Computed values

PBE gives Ir₃Re (Pm3̄m) a volume of 14.5 Å^3/atom.
HSEsol predicts that NaGeCl3 (P63) has an enthalpy of formation of -1.26 eV per atom.
r2SCAN gives K₃MoO₈Re (R3m) a magnetic moment of 0.00 Bohr magnetons per atom.
r2SCAN gives K3FeS3 (C2/m) an enthalpy of formation of -1.20 eV per atom.